Simulation summary

With HSE06, we obtain for the (110) facet of Hf2Ta2NbC5 [I4/mmm, #139] (9.0 Å thin film) a work function Φ of 3.4 eV.

With r²SCAN, we obtain for the (001) facet of Pt2GaSi [P2_1/m, #11] (6.2 Å thin film) a work function Φ of 4.0 eV.

Calculations on the (101) facet of NbV4Pt5 [P4/mmm, #123] (10.7 Å thin film) with SOGGA yield a work function Φ of 4.5 eV.

Calculations on the (001) facet of CaNiGa4 [Pmma, #51] (13.6 Å thin film) with PBEsol yield a work function Φ of 3.3 eV.